First-principles data

* MgIn2Se4 in Fd-3m, (100) surface: r2SCAN+rVV10 (remark: may be polar) surface energy 0.68 J/m²
* cubic W5Re24 in I-43m, #217: r2SCAN volume 15.1 Å³ per atom